{"compound": "wurtzite GaN", "system": "Mg_Ga–Si_Ga, charge 0, C1 symmetry, local vibrational mode: the 3rd highest of 9, mainly a stretch of N-Si", "method": "r2SCAN", "remark": "may lie within the host's longitudinal optical band", "share of the mode's kinetic energy (on an N 1.79 Å from the defect's Si, the higher in share of 2 such)": 0.55, "share of the mode's kinetic energy (on the defect's Si)": 0.17, "share of the mode's kinetic energy (on an N 1.79 Å from the defect's Si, the lower in share of 2 such)": 0.04}